DFT results

compound	space group	functional	remark	net moment [μB per atom]
tetragonal Th₂MgO₂Te₃	#139	r²SCAN+rVV10	-	0.0
orthorhombic Ga₂Zn₂O₅	#63	r²SCAN	-	0.0
triclinic CuSr₆Ba₂₃O₃₀	#1	r²SCAN	the magnetic order is undecided	0.0
monoclinic Y₃₁Ca₁₅NaGeO₆₄	#8	r²SCAN	-	0.0
orthorhombic Ru₇Zr₄Si₂Sb₂	#35	GGA-PBEsol	-	0.0
rock-salt MnTe	Fm-3m	r²SCAN+rVV10	-	0.0
SiC2H3F3	Pma2	r²SCAN+rVV10	-	0.0
rhombohedral Zr₂CsAs₃	#166	r²SCAN	-	0.0
MnFe2GaO6	P-1	r²SCAN+U	-	0.0
rhombohedral ordered PtAs₀.₅P₁.₅	#148	r²SCAN+rVV10	-	0.0
hexagonal NbTa₂N₃	#174	r²SCAN	-	0.0
MgNi4Sb2	I4/mcm	r²SCAN	-	0.0
tetragonal Fe₂SiB₂	#127	r²SCAN	-	0.6
cubic MoMgSrBaO₆	#216	r²SCAN	-	0.0
Zn8Ga4TaSb3N16	P1	r²SCAN	-	0.0
trigonal PbIn₂TlHf₈B₆N₂	#156	r²SCAN	-	0.0
trigonal Zr₃Sc₂C₂O₄	#164	r²SCAN	-	0.0
monoclinic TaSe₃	#11	r²SCAN+D4	-	0.0
tetragonal ZrSiTe	#129	r²SCAN	-	0.0
trigonal Ta₂Zn₂Mg₂O₉	#165	r²SCAN	-	0.0
monoclinic Zn₄Au₃Pt₅	#10	LDA	-	0.0
orthorhombic WYO₄	#65	HSE	-	0.0
trigonal WBeO₄	#152	r²SCAN	-	0.0
monoclinic AgLi₅O₄	#12	r²SCAN	-	0.0